[DD-r2SCAN] 4H-SiC (space group P63mc), interstitial C, net spin 2 μB at charge 0 and 1 μB at charge -1, in a metastable form at charge 0 (remark: such values missed their lab check): emission FWHM at 0 K for hole capture in charge state -1 = 0.49 eV
[a collision-limit estimate on r2SCAN-D4//PBE0-D3(BJ)] gas-phase reaction V(nPr)Cl3 → VCl3 + nPr (remark: not checked against measurements): upper limit of log10 k∞ (k∞ in s⁻¹) at 200 °C = -0.2, upper limit of log10 k∞ (k∞ in s⁻¹) at 300 °C = 3.2, upper limit of log10 k∞ (k∞ in s⁻¹) at 400 °C = 5.6
[HISS] V_O–2H complex near the a-Al2O3/bixbyite In2O3(001) interface, distance to interface 1: 0.0 Å, bixbyite In2O3 side (remark: one site in one model; the passivant doesn't stay bonded at the defect; a nearby site is lower; a lower state of another sort isn't counted; its depth differs with its charge; the same calculation in HSE06 missed its lab check): ε(+4/+2) − E_VBM of bixbyite In2O3 = 2.02 eV
[HSE06-D3(BJ)//r2SCAN+rVV10] a-SiO2 surface, OH coverage 4.1 nm⁻², etch step (*O)Si(OH)3 + H2O(g) → *OH + Si(OH)4(g) (H2O breaking the last Si-O back bond; once the site has reacted with 1 H2O), Si site with initial Si–O bond lengths of 1.61, 1.62, 1.63 and 1.64 Å, cell area 1.45 nm² (remark: not checked against measurements; one patch of a glass that a learned potential made; one site of one small amorphous model; the surface is metastable, as it has a lower form): adsorption energy before reaction (negative if bound) = -0.74 eV, ΔEr from isolated reactants to desorbed products = 0.90 eV, best-site net reaction energy including product desorption, relative to the separated reactants = 0.77 eV, reaction energy from the separated reactants to the adsorbed products, before desorption = -0.38 eV, desorption energy of the product molecule = 1.28 eV